DFT results

At the DFT (PBEsol) level, AlInBi4Se8 [P2/m] (-1% uniaxial strain along [100]) (remark: doubtful: it relaxed to a cell whose proportions differ from the given one's by over 8%) shows a calculated band gap of 0.00 eV. According to DFT (r2SCAN), Ta2Sr3O8 [R-3m, #166] (-1% uniaxial strain along [1-100]) (remark: doubtful: the cells may differ in a second way, such as a distortion that only some of them made, so their differences needn't come from the stated change) has a calculated band gap of 4.85 eV. At the r2SCAN+D3(BJ) level, VTiZr2S8 [P-3m1, #164] (at 1 GPa) shows a calculated band gap of 0.00 eV. According to r2SCAN-L, Ni3Fe [I4/mmm, #139] has a calculated band gap of 0.00 eV.